Simulation summary

Within r2SCAN+D3(BJ), a two-dimensional (2D) nanosheet of GaS (space group R-3m, No. 166) (1 monolayer) is found to have a cleavage energy E<sub>cl</sub> of 0.26 J m-2.
A two-dimensional (2D) nanosheet of 1T'-MoTe<sub>2</sub> (1 monolayer) was studied in PBE+D3(BJ), where its cleavage energy E<sub>cl</sub> equals 0.58 J m-2.
A two-dimensional (2D) nanosheet of 1T-HfS<sub>2</sub> (3-layer-thick film) was studied in PET-OMAD-S+D3(BJ) (machine-learned potential), where its cleavage energy E<sub>cl</sub> equals 0.69 J m-2.
A two-dimensional (2D) nanosheet of S<sub>4</sub>SnTi (space group C2/m, No. 12) (2-layer-thick film) was studied in PBE+D3(BJ), where its cleavage energy E<sub>cl</sub> equals 0.42 J m-2.
A sheet of W2S3Se (space group Cm) (3 layers) was studied in PET-MAD-S 1.6+D3(BJ) (machine-learned potential), where its cleavage energy E<sub>cl</sub> equals 0.56 J m-2.
Within PBE+D3(BJ), a sheet of InSbTe3 (space group C2/m) (2 layers) is found to have a cleavage energy E<sub>cl</sub> of 0.44 J m-2.
Within PBE+D4, a two-dimensional (2D) nanosheet of CdCl<sub>2</sub> (space group R-3m, No. 166) (4-layer-thick film) is found to have a cleavage energy E<sub>cl</sub> of 0.19 J m-2.
Within rVV10, a two-dimensional (2D) nanosheet of PbSe<sub>2</sub>SnTe (space group R3m, No. 160) (3-layer-thick film) is found to have a cleavage energy E<sub>cl</sub> of 0.55 J m-2.
Within r2SCAN+D3(BJ), a two-dimensional (2D) nanosheet of GeSSe<sub>5</sub>Sn<sub>2</sub> (space group Cm, No. 8) (3-layer-thick film) is found to have a cleavage energy E<sub>cl</sub> of 0.33 J m-2.
A two-dimensional (2D) nanosheet of GeS<sub>4</sub>Se<sub>4</sub>Sn<sub>3</sub> (space group P3m1, No. 156) (2-layer-thick film) was studied in PET-OMat-S+D3(BJ) (machine-learned potential), where its cleavage energy E<sub>cl</sub> equals 0.35 J m-2.
Within PET-OMat-S+D3(BJ) (machine-learned potential), a two-dimensional (2D) nanosheet of Sb<sub>4</sub>Se<sub>3</sub>Te<sub>3</sub> (space group C2/m, No. 12) (2-layer-thick film) is found to have a cleavage energy E<sub>cl</sub> of 0.39 J m-2.
A two-dimensional (2D) nanosheet of Bi<sub>2</sub>Sb<sub>2</sub>SeTe<sub>5</sub> (space group Pm, No. 6) (2-layer-thick film) was studied in SevenNet-l3i5+D3(BJ) (machine-learned potential), where its cleavage energy E<sub>cl</sub> equals 0.45 J m-2.
Within r2SCAN+D3(BJ), a two-dimensional (2D) nanosheet of HfTaTe<sub>4</sub> (space group P2/m, No. 10) (1 monolayer) is found to have a cleavage energy E<sub>cl</sub> of 0.41 J m-2.
A two-dimensional (2D) nanosheet of HfS<sub>4</sub>V (space group P2/m, No. 10) (2-layer-thick film) was studied in PBE+D3(BJ), where its cleavage energy E<sub>cl</sub> equals 0.53 J m-2.
A two-dimensional (2D) nanosheet of PbSe<sub>2</sub>Zn (space group R3m, No. 160) (1 monolayer) was studied in PBE+D3(BJ), where its cleavage energy E<sub>cl</sub> equals 0.33 J m-2.
Within MACE-MPA-0+D3(BJ) (machine-learned potential), a two-dimensional (2D) nanosheet of MoSe<sub>4</sub>W (space group Pmma, No. 51) (1 monolayer) is found to have a cleavage energy E<sub>cl</sub> of 0.49 J m-2.